Calculated properties

| compound | space group | case | method | remark | substitution energy E_sub [eV] |
|---|---|---|---|---|---|
| Cs2GeCS | P-6m2 | Sb substituting for Ge, 1 in 7 | PBE+D3(BJ) | doubtful: it includes the strain energy of another functional's geometry | -0.4 |
| HfSnS3Se | #156 | Br substitutional on S (site 2 of 3), 1 of 12 replaced | r²SCAN+D3(BJ) | - | 0.5 |
| willemite-II Si3N4 | I-43d | C substituting for N, 1 in 16 | r²SCAN+D4 | doubtful: it includes the strain energy of another functional's geometry | 3.3 |
| ordered Bi2S1.5Te1.5 | - | As substitutional on S (3-fold site) in a sheet, 1 of 6 replaced | revPBE+D3(BJ) | doubtful: it includes the strain energy of another functional's geometry | 1.9 |
| PtCuAl4 | #166 | Cd substitutional on Al (4-fold site), 1 of 16 replaced | DFT-r2SCAN | - | 1.3 |
| ordered Hf0.2Zr0.8N | #87 | O substitutional on N (next to 2 Hf and 4 Zr), 1 of 20 replaced | MACE-MPA-0 (machine-learned potential) | - | -1.5 |
| NbMoCN | #186 | P substitutional on C, 1 of 8 replaced | PET-OMat-S (machine-learned potential) | - | 0.8 |
| Y3C2I | #164 | N substitutional on C, 1 of 8 replaced | revPBE | doubtful: it includes the strain energy of another functional's geometry | -2.1 |
| shandite Rh3Sn2S2 | - | Bi substitutional on S, 1 of 8 replaced | DFT-PBE | doubtful: it includes the strain energy of another functional's geometry | 1.8 |
| MgHg2STe2 | #156 | Ga substitutional on Mg, 1 of 4 replaced | MACE-MPA-0 (machine-learned potential) | - | 1.1 |
| 1T-TaSe2 | - | In substitutional on Ta, biaxial ε∥ = -3% on (0001), doping level 1/9 | PBE+D3(BJ) | - | 3.1 |
| Pt2Si3 | P63/mmc | Zn substituting for Pt, 1 in 12 | DFT-PBE | - | 2.2 |
| Cd4S3Te | P3m1 | Sb substituting for S (site 2 of 3), 1 in 12 | r²SCAN+D3(BJ) | doubtful: it includes the strain energy of another functional's geometry | 2.4 |
| HfSiO | P4/nmm | N substituting for O, 1 in 8 | DFT (LDA) | doubtful: it includes the strain energy of another functional's geometry | 1.4 |
| GeSi2N4 | Pm | O substituting for N (site 5 of 8), 1 in 16 | vdW-DF-C09 | doubtful: it includes the strain energy of another functional's geometry | 0.1 |
| osbornite (TiN) | - | Sn substitutional on Ti, 1 of 16 replaced | DFT-PBEsol | - | 6.6 |